NiCu$_{4}$Al$_{5}$ (P4/mmm) by DFT (LDA) -> theoretical E$_{gap}$ 0.00 eV
Li$_{2}$HgSnSeTe$_{3}$ (Cm), ε_[010] = +0.8%, uniaxial by DFT (LDA) -> theoretical E$_{gap}$ 0.40 eV
ScAlN$_{2}$ (R-3m), 5 GPa by GAM -> theoretical E$_{gap}$ 0.61 eV
AgSbSe (Pmn2$_{1}$) by DFT (LDA) -> theoretical E$_{gap}$ 0.00 eV
Ra$_{2}$YBiO$_{6}$ (C2/m) by DFT (r2SCAN) -> theoretical E$_{gap}$ 2.59 eV
Zr$_{4}$AuGaN$_{2}$ (P-6m2) by hybrid DFT (HSE06) -> theoretical E$_{gap}$ 0.00 eV
Sn$_{2}$Pt$_{2}$S$_{7}$Te (Cm), [001]–[010] shear strain: +3.6% by SCAN+rVV10 -> theoretical E$_{gap}$ 0.69 eV
Be2CdZn2S5 (R3m) by DD-r²SCANH -> theoretical E$_{gap}$ 3.85 eV